HSE06 gives K4Ge2Te in Fd-3m a calculated min. direct gap of 2.04 eV and a calculated SOC-corrected band gap of 1.96 eV.
r²SCAN predicts that Sc2MoAl3 in R-3m (remark: the magnetic order is undecided) has a net spin moment of 0.00 μB per atom.
r2SCAN+rVV10 predicts that Cs2SrB3CN2 in C2 has a calculated density of 2.88 g/cm³, an E_hull (compound itself excluded from the hull) of 70 meV per atom, a cohesive energy per atom of 5.11 eV per atom and a density of states at the Fermi level of 0.25 per eV per atom.
r²SCAN gives V3Ge5As in C2 a volume of 14.6 Å3/atom.
r²SCAN predicts that TiTaN2 in P4/mmm has a K_0 of 327 GPa.
PBEsol, with HSE06's band energies predicts that MoSe2 in R3m (carriers: electrons) (remark: not converged) has an electron mobility μ_e along the most favorable axis, from full electron–phonon matrix elements of 560 cm2/V·s, an electron mobility perpendicular to the c axis in a tetragonal, trigonal or hexagonal crystal of 390 cm2/V·s, a mobility of electrons along the unique axis c of a uniaxial crystal of 560 cm2/V·s, a product of the electron mobility and the 3/2 power of the relative DOS effective mass of 550 cm2/V·s and an electron transport relaxation time τ_e of 130 fs.
r²SCAN gives the (110) face of Zn8Be23GeTe32 in P-42m a surface energy γ of 0.33 J m⁻².
r²SCAN predicts that the (100) face of NaGe in I4_1/a has a surface energy γ of 0.32 J m⁻².
HSE06 predicts that Rb4NiPtAs4 in C2/m has a ΔH_f of -0.55 eV per atom.
r2SCANh predicts that Cs7AgSn8I8O48 in P3 has a calculated SOC-corrected band gap of 3.46 eV, a calculated density of 4.78 g/cm³ and an E_hull (compound itself excluded from the hull) of 58 meV per atom.
r²SCAN predicts that FeNi4Al in P4/mmm has a volume of 11.0 Å3/atom.
r²SCAN predicts that Ru15IrSi16 in Fm-3m has a ΔH_f of -0.63 eV per atom.